Crystal	Space group	System	Method	Remark	Result
iron palladium germanide (Fe5Pd6Ge)	Immm, #71	on the lattice of Fe5Ni6Ge	r²SCAN	-	net magnetic moment μ 1.34 μB per atom
MgZnSn2P4O16	C2/m, #12	-	r²SCAN	-	a-axis lattice constant 15.11 Å; lattice parameter b 5.275 Å; lattice constant c 7.913 Å; mass density 4.274 g cm⁻³; ⟨dNN⟩ 1.602 Å; lattice parameter β (conventional cell) 119.4 °
CsCrP2S7	C2, #5	-	HSE06	-	heat of formation -0.72 eV/atom
Ge3Si2C	P3m1	+3% uniaxial strain along [0001], other dimensions held	r²SCAN-L	-	theoretical E_gap 0.00 eV
SnSi3	Pmmn	-	SCAN+rVV10	-	theoretical direct gap Eg,dir 0.612 eV
Ca4H6BrCl	C2/m, #12	+3% uniaxial strain along [010], other dimensions held	AM05	doubtful	electron effective mass 0.70 m_e
ZrPd2Co	P4/mmm	-	MS2	-	density of states within about 0.2 eV of the Fermi energy 0.371 states/eV per atom; mean magnitude of the group velocity on the Fermi surface 3.505 10⁵ m/s; spin polarization near EF -85.32 %; largest atomic spin magnetic moment 1.258 μB
potassium strontium cadmium antimonide (K2SrCdSb2)	P-4m2, #115	-	HSE06	-	heat of formation -0.69 eV/atom
Na3Ba3As2Bi	P-62m, #189	at 3 GPa	LDA	-	directional harmonic mean hole mass ⟨1/mh*⟩⁻¹ 0.208 m_e
silver gold gallium sulfide (AgAuGa2S4)	P2221, #17	-	r²SCAN	-	directional harmonic mean hole mass ⟨1/mh*⟩⁻¹ 0.401 m_e
γ-Ge3N4	Fd-3m, #227	-0.8% biaxial strain in the (110) plane	r²SCAN50	-	theoretical direct gap Eg,dir 6.467 eV; optical transition energy (median) 12.68 eV
GeBr4	I-42m	at 6 GPa	M11	-	theoretical E_gap 7.97 eV